DFT results

Crystal & Symmetry & Theory & Result \\
\hline
ZnMn3 & P4/mmm & r²SCAN & zinc electric field gradient (V_zz) -0.76 ×10²¹ V/m²; zinc electric field gradient (EFG) asymmetry parameter 0.00; magnitude of the Zn quadrupole coupling constant 2.24 MHz; highest nuclear quadrupole resonance frequency of zinc 0.672 MHz \\
Ba2MgAg3 & Fmmm & r²SCAN & magnesium electric field gradient (V_zz) 1.63 ×10²¹ V/m²; magnesium electric field gradient (EFG) asymmetry parameter 0.04; magnitude of the Mg quadrupole coupling constant 7.85 MHz; highest nuclear quadrupole resonance frequency of magnesium 2.35 MHz \\
PdTc3 & P63/mmc & r²SCAN & technetium electric field gradient (V_zz) -3.58 ×10²¹ V/m²; technetium electric field gradient (EFG) asymmetry parameter 0.79; magnitude of the Tc quadrupole coupling constant 11.2 MHz; highest nuclear quadrupole resonance frequency of technetium 1.76 MHz; palladium electric field gradient (V_zz) -1.17 ×10²¹ V/m²; palladium electric field gradient (EFG) asymmetry parameter 0.00 \\
Ir5La8Sr & C2/m & r²SCAN & strontium electric field gradient (V_zz) 1.69 ×10²¹ V/m²; strontium electric field gradient (EFG) asymmetry parameter 1; magnitude of the Sr quadrupole coupling constant 12.4 MHz; highest nuclear quadrupole resonance frequency of strontium 1.89 MHz \\
C8H8Cl2CoN4S2 & C2/c & r2SCAN+rVV10 & cobalt electric field gradient (V_zz) -4.74 ×10²¹ V/m²; cobalt electric field gradient (EFG) asymmetry parameter 0.77; magnitude of the Co quadrupole coupling constant 48.2 MHz; highest nuclear quadrupole resonance frequency of cobalt 9.66 MHz; sulfur electric field gradient (V_zz) 18.8 ×10²¹ V/m²; sulfur electric field gradient (EFG) asymmetry parameter 0.71 \\
In3AgAs2Te2 & P-4m2 & r2SCAN+rVV10 & silver electric field gradient (V_zz) -3.48 ×10²¹ V/m²; silver electric field gradient (EFG) asymmetry parameter 0.00; arsenic electric field gradient (V_zz) -1.51 ×10²¹ V/m²; arsenic electric field gradient (EFG) asymmetry parameter 0.82; magnitude of the As quadrupole coupling constant 11.3 MHz; highest nuclear quadrupole resonance frequency of arsenic 6.27 MHz \\
SnMg2 & Pnma & r²SCAN & tin electric field gradient (V_zz) 4.05 ×10²¹ V/m²; tin electric field gradient (EFG) asymmetry parameter 0.91 \\
Cu5Ni6As & Immm & r²SCAN & arsenic electric field gradient (V_zz) -3.80 ×10²¹ V/m²; arsenic electric field gradient (EFG) asymmetry parameter 0.00; magnitude of the As quadrupole coupling constant 28.6 MHz; highest nuclear quadrupole resonance frequency of arsenic 14.3 MHz \\
Ag6InBi & P-6m2 & r²SCAN & indium electric field gradient (V_zz) -0.52 ×10²¹ V/m²; indium electric field gradient (EFG) asymmetry parameter 0.00; magnitude of the In quadrupole coupling constant 9.66 MHz; highest nuclear quadrupole resonance frequency of indium 1.61 MHz; bismuth electric field gradient (V_zz) -15.1 ×10²¹ V/m²; bismuth electric field gradient (EFG) asymmetry parameter 0.00 \\
AgTlNa2Cl6 & R3 & r2SCAN+rVV10 & thallium electric field gradient (V_zz) 0.177 ×10²¹ V/m²; thallium electric field gradient (EFG) asymmetry parameter 0.00; silver electric field gradient (V_zz) 0.49 ×10²¹ V/m²; silver electric field gradient (EFG) asymmetry parameter 0.00 \\
La2CaS4 & I-42d & r²SCAN & calcium electric field gradient (V_zz) 1.99 ×10²¹ V/m²; calcium electric field gradient (EFG) asymmetry parameter 0.00; magnitude of the Ca quadrupole coupling constant 1.96 MHz; highest nuclear quadrupole resonance frequency of calcium 0.421 MHz; lanthanum electric field gradient (V_zz) 7.64 ×10²¹ V/m²; lanthanum electric field gradient (EFG) asymmetry parameter 0.16 \\
Ni4VZr4P4 & I4/m & r²SCAN & zirconium electric field gradient (V_zz) -3.01 ×10²¹ V/m²; zirconium electric field gradient (EFG) asymmetry parameter 0.58; magnitude of the Zr quadrupole coupling constant 12.8 MHz; highest nuclear quadrupole resonance frequency of zirconium 3.63 MHz; vanadium electric field gradient (V_zz) -2.02 ×10²¹ V/m²; vanadium electric field gradient (EFG) asymmetry parameter 0.00 \\